Calculated properties

With r2SCAN, we obtain for an In atom (with a share of the trapped electrons; neighbours O at 2.16, 2.17, 2.19 and 2.23 Å; nearest metal In at 2.81 Å; 1.52 Å from the defect) at an O vacancy (charge 0; the missing O was bonded to 3 In and 1 Zn; nearest metals In at 1.5 Å, In at 2.0 Å, In at 2.4 Å, Zn at 2.5 Å and Zn at 3.1 Å) in a-InGaZnO4 (remark: such values missed their lab check, which had only other elements; a learned potential made the glass; the sign means little, as η is near 1) a nuclear quadrupole interaction constant C_Q(¹¹⁵In) of -102 MHz and an asymmetry ηQ of the quadrupole coupling tensor of 0.91.